First-principles data

Formula; Space group; Functional; Result
Rh₂Pd₁₃; P1̄, no. 2; r²SCAN; "average Bader volume of Rh 14.7 Å3; average Bader volume of Pd 14.9 Å3"
LaMoBO₆; P2₁/c, no. 14; r²SCAN; "average Bader volume of La 17.7 Å3; average Bader volume of Mo 10.1 Å3; average Bader volume of B 1.4 Å3; average Bader volume of O 14.4 Å3"
Gd₃Si₂O₆Cl₅; C2/m, no. 12; r²SCAN; "average Bader volume of Gd 15.5 Å3; average Bader volume of Si 2.7 Å3; average Bader volume of O 16.2 Å3; average Bader volume of Cl 32.7 Å3"
Ru₄RhGa₅; P4/mmm, no. 123; r²SCAN; "average Bader volume of Ru 16.1 Å3; average Bader volume of Rh 16.4 Å3; average Bader volume of Ga 10.8 Å3"
Ce2PuN2Te2; C2/m; r²SCAN; "average Bader volume of Ce 20.5 Å3; average Bader volume of Pu 19.7 Å3; average Bader volume of N 14.9 Å3; average Bader volume of Te 39.4 Å3"
Y₂Mg₃Ga₂; C2/m, no. 12; r²SCAN; "average Bader volume of Y 18.9 Å3; average Bader volume of Mg 16.7 Å3; average Bader volume of Ga 37.8 Å3"
MnHfSb₂O₈; Cmmm, no. 65; r2SCAN+U; "average Bader volume of Mn 9.6 Å3; average Bader volume of Hf 9.9 Å3; average Bader volume of Sb 9.3 Å3; average Bader volume of O 13.3 Å3"
MnCo₄Sn₆; Cm, no. 8; r²SCAN; "average Bader volume of Mn 15.7 Å3; average Bader volume of Co 14.0 Å3; average Bader volume of Sn 21.5 Å3"